| Formula | Symmetry | System | Method | Remark | E_vac − E_VBM [eV] |
|---|---|---|---|---|---|
| YScN2 | P4/mmm | (110) face, 11.7 Å thick | HSE03 | - | 3.61 |
| HfSSe | P3m1 | two-dimensional structure, layer count 2 | PBE0@PBE | - | 6.51 |
| hexagonal La2O3 | P-3m1 | (11-20) surface, 7.8 Å film | DFT (PBEsol) | - | 4.00 |
| BN | Fmm2 | two-dimensional structure, layer count 3 | HSE06@PBE | - | 6.51 |
| ZrTiO4 | P2_1 | (100) face, 9.9 Å thick | revTPSS | - | 7.28 |
| InSbSe3 | R3m | sheet, 2 layers | DFT-LDA | doubtful | 5.89 |
| BiInSe3 | R3m | two-dimensional structure, layer count 2 | PBE+D3(BJ) | doubtful | 5.99 |
| Cd3SSe2 | Imm2 | (100) face, 8.6 Å thick | HSE06@PBE | - | 6.39 |